Sn3Zn3Cu6Se4S8 in Cm, Pd_{Cu} defect; r²SCAN, against HSE06's band edges; acceptor level above the VBM: 0.81 eV; depth ΔE of the deepest defect level from the closer of Ec and Ev: 0.12 eV
copper aluminium ditelluride in I-42d, Hg_{Al} defect; a hydrogen-like model (on r²SCAN's band mass) (remark: a hydrogen-like estimate); acceptor level above the VBM: 0.06 eV; depth ΔE of the deepest defect level from the closer of Ec and Ev: 0.06 eV
V2Zn4O9 in P2_1, Na_{Zn} defect; r²SCAN, against HSE06's band edges; acceptor level above the VBM: 0.82 eV; depth ΔE of the deepest defect level from the closer of Ec and Ev: 0.82 eV; defect luminescence band maximum: 2.15 eV; classical capture barrier: 1.13 eV
Sc2GeO5 in C2/c, Sr_{Sc} defect; r²SCAN, against HSE06's band edges; acceptor level above the VBM: 1.44 eV; depth ΔE of the deepest defect level from the closer of Ec and Ev: 1.44 eV